the gas-phase oxygen transfer RuH2(PF3)3 + N2O → RuH2(O)(PF3)3 + N2 was studied in PW6B95-D3(BJ)//ωB97X-D3(BJ) (remark: the same calculation in ωB97M-V missed its lab check on activation energies; a far lower saddle may exist), where its 298 K activation enthalpy for the singlet channel measured from the separated-reactant asymptote equals 133.7 kJ/mol.
the gas-phase abstraction by OH from the ruthenium complex Ru(cymene)(chd), yielding Ru(cyclo[C(CH(CH2)(CH3))CHCHC(CH3)CHCH])(chd) and H2O (chd: 1,3-cyclohexadiene, cymene: p-cymene) was studied in PW6B95-D3(BJ)//ωB97X-D3(BJ) (remark: the same calculation in ωB97M-V missed its lab check on activation energies), where its enthalpy barrier at 298 K with respect to the free reactants on the doublet potential energy surface equals -13.6 kJ/mol.
Within ωB97M-V//ωB97X-D3(BJ), the gas-phase oxidative addition IrH(PF3)3 + NH3 → IrH2(NH2)(PF3)3 (remark: this method missed its lab check on activation energies; a lower saddle may exist; strong spin-orbit coupling is left out) is found to have an enthalpy of activation at 298 K (triplet pathway, from separated reactants) of 308.5 kJ/mol.
Within ωB97M-V//ωB97X-D3(BJ), the gas-phase silylation reaction CuI + SiHCl3 → Cu(SiCl3) + HI (remark: not checked against measurements; the saddle lies below the separated products) is found to have a 298 K activation enthalpy for the singlet channel measured from the separated-reactant asymptote of 87.0 kJ/mol.
Within CCSD(T)//ωB97X-D3(BJ), the vapor-phase conversion of In(CH3)3 to In(N(CH3)2)(CH3)2 by protonolysis with HN(CH3)2 (byproduct CH4) (remark: the same calculation in ωB97M-V missed its lab check on activation energies; its basis overbinds saddles with such heavy atoms, so the barrier is probably too low) is found to have a 298 K activation enthalpy for the singlet channel measured from the separated-reactant asymptote of 49.1 kJ/mol.
Within PW6B95-D3(BJ)//ωB97X-D3(BJ), the gas-phase oxidative addition CuCp + CH3OH → CuH(CH3O)Cp (remark: the same calculation in ωB97M-V missed its lab check on activation energies) is found to have a 298 K activation enthalpy for the singlet channel measured from the separated-reactant asymptote of 83.9 kJ/mol.
the gas-phase insertion SiF4 + SiF2 → SiF3SiF3 was studied in CCSD(T)//ωB97X-D3(BJ) (remark: the same calculation in ωB97M-V missed its lab check on activation energies), where its 298 K activation enthalpy for the singlet channel measured from the separated-reactant asymptote equals 92.5 kJ/mol.
the gas-phase insertion Si(CH3)4 + SiCl2 → CH3Si(CH3)2SiCl2CH3 was studied in PW6B95-D3(BJ)//ωB97X-D3(BJ) (remark: the same calculation in ωB97M-V missed its lab check on activation energies), where its 298 K activation enthalpy for the singlet channel measured from the separated-reactant asymptote equals 96.2 kJ/mol.
the gas-phase ligand exchange InH2(CH3) + SiH4 → InH3 + SiH3CH3 was studied in PW6B95-D3(BJ)//ωB97X-D3(BJ) (remark: not checked against measurements), where its 298 K activation enthalpy for the singlet channel measured from the separated-reactant asymptote equals 119.9 kJ/mol.
the gas-phase protolysis HfI4 + HBr → HfBrI3 + HI was studied in PBE0-D3(BJ)//ωB97X-D3(BJ) (remark: the same calculation in ωB97M-V missed its lab check on activation energies), where its 298 K activation enthalpy for the singlet channel measured from the separated-reactant asymptote equals 9.8 kJ/mol.
Within PBE0-D3(BJ)//ωB97X-D3(BJ), the ligand redistribution Ti(CH3)Cl3(g) + SiH(CH3)3(g) → TiH(CH3)Cl2(g) + SiCl(CH3)3(g) (remark: not checked against measurements) is found to have a 298 K activation enthalpy for the singlet channel measured from the separated-reactant asymptote of 87.2 kJ/mol.
Within r²SCAN-D4//ωB97X-D3(BJ), the reaction of SiF2(NH2)2 with NH3 to form SiF(NH2)3 and HF in the gas phase (remark: the same calculation in ωB97M-V missed its lab check on activation energies; the saddle lies below the separated products) is found to have a 298 K activation enthalpy for the singlet channel measured from the separated-reactant asymptote of 68.7 kJ/mol.
Within ωB97M-V//ωB97X-D3(BJ), the gas-phase abstraction Ru(acac)3 + OH → Ru(CH3C(O)CHC(CH2)O)(acac)2 + H2O (acac: acetylacetonate) (remark: this method missed its lab check on activation energies) is found to have an enthalpy of activation at 298 K (triplet pathway, from separated reactants) of -12.2 kJ/mol.
Within PBE0-D3(BJ)//ωB97X-D3(BJ), the gas-phase abstraction reaction of Al(C2H5)3 with CF3 to give Al(C2H4)(C2H5)2 and CHF3 (remark: the same calculation in ωB97M-V missed its lab check on activation energies) is found to have an enthalpy barrier at 298 K with respect to the free reactants on the doublet potential energy surface of 4.5 kJ/mol.
Within PW6B95-D3(BJ)//ωB97X-D3(BJ), the gas-phase reaction VOCl3 + CH3CH(CH3)OH → VO(CH3CH(CH3)O)Cl2 + HCl (remark: the same calculation in ωB97M-V missed its lab check on activation energies) is found to have a 298 K activation enthalpy for the singlet channel measured from the separated-reactant asymptote of 29.6 kJ/mol.
the gas-phase reaction of the precursor Rh(hfac)(CO)2 with the co-reactant HCl, giving RhH(hfac)Cl(CO)2 by oxidative addition (hfac: hexafluoroacetylacetonate) was studied in ωB97M-V//ωB97X-D3(BJ) (remark: this method missed its lab check on activation energies), where its 298 K activation enthalpy for the singlet channel measured from the separated-reactant asymptote equals 92.4 kJ/mol.
the gas-phase protolysis Pt(MeCp)(CH3)3 + CH3SH → Pt(CH3S)(CH3)3 + MeCpH (MeCpH: 1-methylcyclopentadiene) was studied in PW6B95-D3(BJ)//ωB97X-D3(BJ) (remark: the same calculation in ωB97M-V missed its lab check on activation energies; the saddle lies below the separated products; part of the path wasn't followed, so the barrier may be higher), where its 298 K activation enthalpy for the singlet channel measured from the separated-reactant asymptote equals 42.4 kJ/mol.
the reaction of AlCl2F with HF to form AlClF2 and HCl in the gas phase was studied in CCSD(T)//ωB97X-D3(BJ) (remark: the same calculation in ωB97M-V missed its lab check on activation energies; the saddle lies below the separated products), where its 298 K activation enthalpy for the singlet channel measured from the separated-reactant asymptote equals -39.7 kJ/mol.
the gas-phase protolysis SiH2Cl2 + CH3SH → SiH2ClSCH3 + HCl was studied in PBE0-D3(BJ)//ωB97X-D3(BJ) (remark: the same calculation in ωB97M-V missed its lab check on activation energies; part of the path wasn't followed, so the barrier may be higher), where its 298 K activation enthalpy for the singlet channel measured from the separated-reactant asymptote equals 75.2 kJ/mol.
the reaction of SiHCl(CH3)2 with HCl to form SiHCl2CH3 and CH4 in the gas phase was studied in ωB97M-V//ωB97X-D3(BJ) (remark: this method missed its lab check on activation energies), where its 298 K activation enthalpy for the singlet channel measured from the separated-reactant asymptote equals 152.0 kJ/mol.
the gas-phase protolysis ReCl5 + HI → ReCl4I + HCl was studied in PW6B95-D3(BJ)//ωB97X-D3(BJ) (ωB97X-V for some structures) (remark: the same calculation in ωB97M-V missed its lab check on activation energies; strong spin-orbit coupling is left out), where its enthalpy of activation at 298 K (triplet pathway, from separated reactants) equals 12.5 kJ/mol.
Within r²SCAN-D4//ωB97X-D3(BJ), the gas-phase insertion TaH3Cp2 + SiHCl → TaH2(SiH2Cl)Cp2 (remark: the same calculation in ωB97M-V missed its lab check on activation energies) is found to have a 298 K activation enthalpy for the singlet channel measured from the separated-reactant asymptote of -103.8 kJ/mol.
Within CCSD(T)//ωB97X-D3(BJ), the ligand redistribution GeH3Cl(g) + AlH3(g) → GeH4(g) + AlH2Cl(g) (remark: not checked against measurements; its basis overbinds saddles with such heavy atoms, so the barrier is probably too low) is found to have a 298 K activation enthalpy for the singlet channel measured from the separated-reactant asymptote of -0.4 kJ/mol.
Within r²SCAN-D4//ωB97X-D3(BJ), the gas-phase abstraction reaction of B(CH3)3 with OH to give B(CH2)(CH3)2 and H2O (remark: the same calculation in ωB97M-V missed its lab check on activation energies) is found to have an enthalpy barrier at 298 K with respect to the free reactants on the doublet potential energy surface of -24.0 kJ/mol.
the abstraction reaction Co(TMEDA)Cl2 + O -> Co(CH3N(CH2)CH2CH2N(CH3)CH3)Cl2 + OH (gas phase) (tmeda: tetramethylethylenediamine) was studied in PBE0-D3(BJ)//ωB97X-D3(BJ) (remark: the same calculation in ωB97M-V missed its lab check on activation energies; the saddle lies below the separated products; a far lower saddle may exist), where its transition-state enthalpy relative to the free reactants at 298 K for the quartet pathway equals -80.4 kJ/mol.
the gas-phase abstraction Cu(P(CH3)3)(acac) + OH → Cu(CH3C(O)CHC(CH2)O)(P(CH3)3) + H2O (acac: acetylacetonate) was studied in ωB97M-V//ωB97X-D3(BJ) (remark: this method missed its lab check on activation energies), where its enthalpy barrier at 298 K with respect to the free reactants on the doublet potential energy surface equals -8.3 kJ/mol.
the gas-phase silylation WH2Cp2 + Si2Cl6 → WH(SiCl3)Cp2 + SiHCl3 was studied in r²SCAN-D4//ωB97X-D3(BJ) (remark: not checked against measurements; part of the path wasn't followed, so the barrier may be higher), where its 298 K activation enthalpy for the singlet channel measured from the separated-reactant asymptote equals 80.4 kJ/mol.
the formation of SiH2ISiHClI from SiH2I2 and SiHCl via gas-phase insertion was studied in ωB97M-V//ωB97X-D3(BJ) (remark: this method missed its lab check on activation energies), where its 298 K activation enthalpy for the singlet channel measured from the separated-reactant asymptote equals -8.7 kJ/mol.
the gas-phase silylation reaction ScBr3 + Si2Cl6 → Sc(SiCl3)Br2 + SiBrCl3 was studied in r²SCAN-D4//ωB97X-D3(BJ) (remark: not checked against measurements), where its 298 K activation enthalpy for the singlet channel measured from the separated-reactant asymptote equals 75.5 kJ/mol.
Within ωB97M-V//ωB97X-D3(BJ), the gas-phase oxidative addition Rh(CH2CHCH2)(CO)2 + N2H4 → Rh(CH2CHCH2)(NH2)2(CO)2 (remark: this method missed its lab check on activation energies; spin-contaminated) is found to have a 298 K activation enthalpy for the singlet channel measured from the separated-reactant asymptote of 205.7 kJ/mol.
the gas-phase oxidative addition Pt(acac)2 + CH3CH2I → Pt(C2H5)(acac)2I (acac: acetylacetonate) was studied in PW6B95-D3(BJ)//ωB97X-D3(BJ) (remark: the same calculation in ωB97M-V missed its lab check on activation energies; backside and radical paths weren't searched), where its 298 K activation enthalpy for the singlet channel measured from the separated-reactant asymptote equals 166.2 kJ/mol.
Within ωB97M-V//ωB97X-D3(BJ), the homogeneous gas reaction in which RhCl(PF3) oxidatively adds CH3OH to afford RhH(CH3O)Cl(PF3) (remark: this method missed its lab check on activation energies) is found to have a 298 K activation enthalpy for the singlet channel measured from the separated-reactant asymptote of 27.6 kJ/mol.